DFT results

At the r2SCAN meta-GGA level, Cu2GaBSe4 [I-4, no. 82] shows a density of 5.632 g/cm³, a mean distance to the nearest neighbour of 2.211 Å, a lattice constant a of 5.434 Å, a lattice constant c of 10.46 Å and a mean distance from the Ga site to its 4 nearest neighbours of 2.423 Å.
At the r2SCAN meta-GGA level, ZrTaMo2 [Fm-3m, no. 225] shows a density of 11.02 g/cm³, a mean distance to the nearest neighbour of 2.832 Å, a lattice constant a of 6.539 Å and a mean distance from the Mo site to its 8 nearest neighbours of 2.832 Å.
At the DFT (PBEsol) level, Sr2CaFe3Si6 [C2/m, no. 12] shows a density of 4.296 g/cm³, a mean distance to the nearest neighbour of 2.507 Å, a lattice constant a of 6.731 Å, a lattice constant b of 11.66 Å, a lattice constant c of 5.877 Å and a β of the conventional cell of 112.4 °.
According to r2SCAN meta-GGA, Zr8Co2FeNi [P422, no. 89] has a density of 7.210 g/cm³, a mean distance to the nearest neighbour of 2.693 Å, a lattice constant a of 6.309 Å, a lattice constant c of 5.567 Å and a mean distance from the Fe site to its 10 nearest neighbours of 2.703 Å.
At the r2SCAN meta-GGA level, Ti4InC2Se [P-6m2, no. 187] shows a density of 5.963 g/cm³, a mean distance to the nearest neighbour of 2.312 Å, a lattice constant a of 3.196 Å, a lattice constant c of 12.89 Å and a mean distance from the In site to its 12 nearest neighbours of 3.114 Å.
According to r2SCAN meta-GGA, Lu2PtAl3 [R-3m, no. 166] has a density of 9.447 g/cm³, a mean distance to the nearest neighbour of 2.823 Å, a lattice constant a of 5.415 Å, a lattice constant c of 13.00 Å and a mean distance from the Lu site to its 16 nearest neighbours of 3.189 Å.
According to HSE06 hybrid DFT, Cd3Sc3Bi3SeS2 [Cm, no. 8] has a density of 5.360 g/cm³, a mean distance to the nearest neighbour of 2.634 Å, a lattice constant a of 7.762 Å, a lattice constant b of 13.45 Å, a lattice constant c of 7.810 Å and a β of the conventional cell of 109.3 °.
At the r2SCAN meta-GGA level, Ga7PBi6 [I-4m2, no. 119] shows a density of 6.980 g/cm³, a mean distance to the nearest neighbour of 2.680 Å, a lattice constant a of 4.400 Å, a lattice constant c of 43.58 Å and a mean distance from the Bi site to its 4 nearest neighbours of 2.728 Å.
At the DFT (PBEsol) level, Hf4Cr [I4/m] shows a density of 13.19 g/cm³, a mean distance to the nearest neighbour of 2.716 Å, a lattice constant a of 7.686 Å, a lattice constant c of 3.265 Å and a mean distance from the Hf site to its 14 nearest neighbours of 3.151 Å.
According to r2SCAN meta-GGA, CdZn5Te6 [P3m1] has a density of 5.623 g/cm³, a mean distance to the nearest neighbour of 2.664 Å, a lattice constant a of 4.358 Å, a lattice constant c of 21.64 Å and a mean distance from the Te site to its 4 nearest neighbours of 2.682 Å.
According to r2SCAN meta-GGA, MgCd3Zn3Te7 [R3m, no. 160] has a density of 5.358 g/cm³, a mean distance to the nearest neighbour of 2.713 Å, a lattice constant a of 4.484 Å, a lattice constant c of 77.48 Å and a mean distance from the Te site to its 4 nearest neighbours of 2.755 Å.
According to r2SCAN meta-GGA, AlGa3N2P2 [P3m1] has a density of 4.333 g/cm³, a mean distance to the nearest neighbour of 2.083 Å, a lattice constant a of 3.521 Å, a lattice constant c of 11.64 Å and a mean distance from the P site to its 4 nearest neighbours of 2.280 Å.
At the r2SCAN meta-GGA level, InB4P3As2 [R3m, no. 160] (at 1.5 GPa) shows a density of 4.473 g/cm³, a mean distance to the nearest neighbour of 2.039 Å and a mean distance from the B site to its 4 nearest neighbours of 1.989 Å.
At the r2SCAN meta-GGA level, Nb5Ir [Cmmm] shows a density of 10.55 g/cm³, a mean distance to the nearest neighbour of 2.783 Å, a lattice constant a of 4.607 Å, a lattice constant b of 13.71 Å, a lattice constant c of 3.272 Å and a mean distance from the Nb site to its first shell of neighbours of 2.922 Å.
At the r2SCAN meta-GGA level, LiAgLuBiTe4 [P2/m, no. 10] shows a density of 7.202 g/cm³, a mean distance to the nearest neighbour of 3.046 Å, a lattice constant a of 7.514 Å, a lattice constant b of 4.348 Å, a lattice constant c of 7.579 Å and a β of the conventional cell of 110.0 °.
At the r2SCAN meta-GGA level, VP [Cmcm] shows a density of 5.383 g/cm³, a mean distance to the nearest neighbour of 2.319 Å, a lattice constant a of 3.013 Å, a lattice constant b of 8.289 Å, a lattice constant c of 4.048 Å and a mean distance from the V site to its 7 nearest neighbours of 2.460 Å. When VP (P63/mmc) is measured, the density is 5 g/cm³ (X-ray).
At the DFT (PBEsol) level, YZnSbO [R-3m] shows a density of 6.308 g/cm³, a mean distance to the nearest neighbour of 2.384 Å, a lattice constant a of 4.046 Å, a lattice constant c of 32.54 Å and a mean distance from the Sb site to its 4 nearest neighbours of 2.622 Å.
At the r2SCAN meta-GGA level, ordered Mg1.5Cd0.5Cu [P4/mmm, no. 123] shows a density of 5.083 g/cm³, a mean distance to the nearest neighbour of 2.763 Å and a mean distance from the Cd site to its 14 nearest neighbours of 3.131 Å.
At the r2SCAN meta-GGA level, BeCd3Se2Te2 [Pmm2, no. 25] shows a density of 5.508 g/cm³, a mean distance to the nearest neighbour of 2.605 Å, a lattice constant a of 4.262 Å, a lattice constant b of 4.303 Å, a lattice constant c of 12.49 Å and a mean distance from the Cd site to its 4 nearest neighbours of 2.726 Å.
At the r2SCAN meta-GGA level, LaRu2B2 [I4/mmm, no. 139] shows a density of 7.489 g/cm³, a mean distance to the nearest neighbour of 2.304 Å, a lattice constant a of 4.032 Å, a lattice constant c of 9.894 Å and a mean distance from the B site to its 5 nearest neighbours of 2.304 Å.
At the r2SCAN meta-GGA level, In4GaAs5 [I-4] shows a density of 5.508 g/cm³, a mean distance to the nearest neighbour of 2.552 Å, a lattice constant a of 9.512 Å, a lattice constant c of 6.022 Å and a mean distance from the As site to its 4 nearest neighbours of 2.608 Å.
According to HSE06 hybrid DFT, RbNa2CuO2 [Pnnm, no. 58] has a density of 3.476 g/cm³, a mean distance to the nearest neighbour of 2.155 Å, a lattice constant a of 5.486 Å, a lattice constant b of 9.744 Å, a lattice constant c of 4.056 Å and a mean distance from the Cu site to its 2 nearest neighbours of 1.798 Å.
At the r2SCAN meta-GGA level, Sr2PbS3 [P-3m1] shows a density of 4.839 g/cm³, a mean distance to the nearest neighbour of 3.008 Å, a lattice constant a of 4.261 Å, a lattice constant c of 10.45 Å and a mean distance from the Sr site to its 6 nearest neighbours of 3.010 Å.
At the r2SCAN meta-GGA level, In3Al4Sb7 [R3m, no. 160] shows a density of 4.864 g/cm³, a mean distance to the nearest neighbour of 2.705 Å, a lattice constant a of 4.480 Å, a lattice constant c of 76.89 Å and a mean distance from the Sb site to its 4 nearest neighbours of 2.745 Å.
According to DFT (PBEsol), MnHfF6 [P-1, no. 2] has a density of 4.201 g/cm³, a mean distance to the nearest neighbour of 2.012 Å, a lattice constant a of 5.789 Å, a lattice constant b of 5.790 Å, a lattice constant c of 5.790 Å and a mean distance from the Hf site to its 6 nearest neighbours of 2.000 Å. As measured, MnHfF6 (Fm-3m) has a density of 4.25 g/cm³ (X-ray density, X-ray powder diffraction).
At the HSE06 hybrid DFT level, cubic thallium fluorosilicate shows a density of 5.699 g/cm³, a mean distance to the nearest neighbour of 2.008 Å, a lattice constant a of 8.626 Å and a mean distance from the Tl site to its 12 nearest neighbours of 3.084 Å. In experiments on it, the density is 5.72 g/cm³ and a = 8.6 Å (J1_1 (K2PtCl6 type), diffraction).
According to r2SCAN meta-GGA, ordered Sc2In0.5Al0.25Ga0.25 [Imm2, no. 44] has a density of 4.324 g/cm³, a mean distance to the nearest neighbour of 2.911 Å, a lattice constant a of 4.950 Å, a lattice constant b of 12.45 Å, a lattice constant c of 8.550 Å and a mean distance from Al to its 11 nearest neighbours of 3.113 Å.
According to r2SCAN meta-GGA, Na2TlPO4 [Imm2, no. 44] has a density of 4.848 g/cm³, a mean distance to the nearest neighbour of 1.825 Å, a lattice constant a of 5.391 Å, a lattice constant b of 7.753 Å, a lattice constant c of 5.660 Å and a mean distance from the Na site to its 7 nearest neighbours of 2.717 Å.
According to r2SCAN meta-GGA, VCu3 [Pm-3m, no. 221] has a density of 7.966 g/cm³, a mean distance to the nearest neighbour of 2.611 Å, a lattice constant a of 3.693 Å and a mean distance from the Cu site to its 12 nearest neighbours of 2.611 Å.
At the r2SCAN meta-GGA level, Cd3TiRh4 [P4/mmm, no. 123] shows a density of 10.49 g/cm³, a mean distance to the nearest neighbour of 2.713 Å, a lattice constant a of 4.424 Å, a lattice constant c of 6.444 Å and a mean distance from the Cd site to its 8 nearest neighbours of 2.754 Å.
At the r2SCAN meta-GGA level, zinc-blende copper monoxide (+1.2% [110] uniaxial strain) shows a density of 5.936 g/cm³, a mean distance to the nearest neighbour of 1.933 Å, a shortest distance from Cu to its first shell of neighbours of 1.933 Å, a longest distance from Cu to its first shell of neighbours of 1.934 Å and a mean transverse strain of -0.548 %. Measurements on unstrained CuO (C2/c) find a density of 6.4 g/cm³ (293 to 298 K).
According to r²SCAN+D3(BJ), Al2B [P6_3/mmc, no. 194] has a density of 2.344 g/cm³, a mean distance to the nearest neighbour of 2.186 Å, a lattice constant a of 3.427 Å, a lattice constant c of 9.024 Å and a mean distance from the B site to its 6 nearest neighbours of 2.186 Å.